First-principles data

Calculations on Fm-3m Li2Se(110) on I-43d Sc4C3(110) with r²SCAN+rVV10 yield a shortest distance across the interface of 2.04 Å.
Calculations on P63/mmc Cd(0001) on I-42d CuGaTe2(103) with r²SCAN+rVV10 yield a shortest distance across the interface of 2.55 Å and an interfacial dipole energy of -0.688 eV.